Simulation summary

Calculations on an O atom (bonded to 2 In and 1 Ga; to 2 In and 2 Ga without the defect; 1.54 Å from the defect) at interstitial H (charge -1; as a hydroxyl; nearest metals Ga at 2.3 Å, In at 2.4 Å, Ga at 2.6 Å, In at 2.6 Å and In at 3.4 Å) in In-Ga-O in the amorphous phase (In:Ga at. ratio 3:1) with LAK on r2SCAN geometries (remark: such values missed their lab check; a learned potential made the glass; it may ionize in a larger cell; metals trap two of the electrons, and in HSE06 such forms are almost never as stable as charge +1; the sign means little, as η is near 1) yield a quadrupole coupling C_Q of ¹⁷O of 2.56 MHz. Calculations on an In atom (with a share of the trapped electrons; neighbours O at 2.12, 2.15, 2.21 and 2.33 Å; nearest metal Ga at 2.63 Å; 1.85 Å from the defect) at an O vacancy (charge 0; the missing O was bonded to 1 In and 2 Ga; nearest metals Ga at 1.4 Å, In at 1.9 Å, Ga at 2.2 Å, In at 3.6 Å and Ga at 3.7 Å) in In-Ga-O in the amorphous phase (In:Ga at. ratio 1:1) with DFT-r2SCAN (remark: such values missed their lab check, which had only other elements; a learned potential made the glass; the sign means little, as η is near 1) yield a quadrupole coupling C_Q of ¹¹⁵In of 299 MHz and a field-gradient asymmetry η of 0.97. With a collision-limit estimate on CCSD(T)//PBE0-D3(BJ), we obtain for the gas-phase reaction W(CO)5(PH3) → W(CO)4(PH3) + CO (remark: not checked against measurements) a log10 of an upper bound on the high-pressure rate constant in s⁻¹ (200 °C) of -1.9, a log10 of an upper bound on the high-pressure rate constant in s⁻¹ (300 °C) of 1.6 and a log10 of an upper bound on the high-pressure rate constant in s⁻¹ (400 °C) of 4.1. Calculations on a defect pair of a Si monovacancy and vanadium on the Si site in 4H-SiC in #186 (S = 1 defect in 4H, Q = -1, occupying Si_h and Si_k, ~Cs symmetry) with DD-PBE0 on HSE06 geometries yield a net spin on all the C atoms of 1.95 electrons, a net spin on all the Si atoms of 0.11 electrons and a net spin on all the V atoms of -0.06 electrons. Calculations on a Si vacancy near the Si₄O₅N₂/Si(001) interface (1.0 Å from interface 1 on the Si side) with HISS (remark: one site in one model; one charge is only metastable; its rebonding leaves an atom further out short of a bond; the same calculation in HSE06 missed its lab check) yield a transition level above valence band of Si (+2/+1) of -0.22 eV. Calculations on diffusion of interstitial S in tetragonal TiAl₃ in #139 (along [001], the slowest diffusion direction) with r2SCAN + harmonic transition-state theory (remark: not checked against measurements; one saddle of the network is mostly a move of host atoms, with an assumed prefactor; most of the impurity would be trapped at vacancies, so a measured diffusivity would be lower) yield a log10 of the diffusivity in m²/s (100 °C) of -18.9, a log10 of the diffusivity in m²/s (400 °C) of -12.6, a log10 of the diffusivity in m²/s (800 °C) of -9.6, an activation energy of diffusion (Arrhenius slope at 400 °C) of 1.06 eV and a log10 of the diffusion prefactor D0 in m²/s (400 °C) of -4.6. With PBE0-D3(BJ) on r2SCAN+rVV10 geometries, we obtain for one H2 molecule in LaAlO₃ in non-crystalline form (at one cell's bottleneck, in a ring of 1 Al, 3 La and 4 O atoms, centred 1.83 Å from the nearest atom of the undisturbed glass, closest contact H to O 1.89 Å) (remark: not checked against measurements; a learned potential made the glass; for the intact gas, which may also react with the glass; a lower path may be missing) a barrier to permeation (highest point of the easiest path through the glass, relative to the free gas) of 1.22 eV. With DFT (LDA), we obtain for Sn-doped polar orthorhombic ZrO₂ (Pca2₁) with Sn on 6.25% of cation sites ((111) film, -2% biaxial strain, Zr₃₀Sn₂O₆₄ SQS cell, single domain, axis 1 = long axis, axis 3 ∥ P (fluorite reference)) (remark: not checked against measurements) a piezoelectric constant d33,f of a clamped film (along its normal) of -3.12 pm/V. With r2SCAN ΔSCF on r2SCAN+rVV10 geometries, we obtain for a surface O atom (bonded to 3 Hf, and to Mo of the adsorbate; 1.2 Å below the adsorbate-free surface's top heavy atom) beside intact adsorbed Mo(NtBu)2(NMe2)2 on (1̄11)-oriented monoclinic HfO₂ after surface hydroxylation (2.3 × 10¹⁴ terminal and 2.3 × 10¹⁴ bridging OH groups/cm²) (adsorbate coverage of 0.57 per nm²) (remark: its lab check passed, but had no case like this) a core-level O 1s binding energy (from the vacuum level of the adsorbate-free surface, calibrated to one measured line) of 534.69 eV, a core-level O 1s binding-energy shift (relative to the substrate's own line) of -0.51 eV, an initial-state part of the O 1s shift (relative to the substrate's own line) of -0.34 eV and a final-state (screening) part of the O 1s shift (relative to the substrate's own line) of -0.17 eV. With transition-state theory with Eckart tunneling on ωB97M-V//ωB97X-D3(BJ), we obtain for the gas-phase reaction MoO₂Cl₂ + HBr → MoO₂BrCl + HCl (remark: this method missed its lab check on rates) a log10 of the reaction probability per collision (100 °C, high-pressure limit) of -12.0, a log10 of the reaction probability per collision (200 °C, high-pressure limit) of -10.3, a log10 of the reaction probability per collision (300 °C, high-pressure limit) of -9.2 and a log10 of the reaction probability per collision (400 °C, high-pressure limit) of -8.4. Calculations on a defect pair of Ge on the Si site and C on the Si site (Ge_Si–C_Si) in beta-Si₃N₄ (total spin moment of 0 μB in the -2 charge state and 1 μB in the -3 charge state, with a metastable structure in the -2 charge state) with DD-r2SCAN (remark: one charge is never the lowest (negative U)) yield a mass-weighted displacement ΔQ between the charge states (-2/-3) of 5.46 amu^½ Å and a largest displacement of an atom between the charge states (-2/-3) of 0.89 Å. With transition-state theory on r2SCAN+rVV10 with PBEsol's prefactor, we obtain for a single Cu adatom at a B step (with a triangular microfacet) of Pd(111) (remark: this method missed its lab check on barriers; the slab's magnetism may be an artefact) a rate per path of hopping on the terrace (25 °C) of 2.4e+10 s⁻¹ and a rate per path of hopping on the terrace (100 °C) of 5.9e+10 s⁻¹.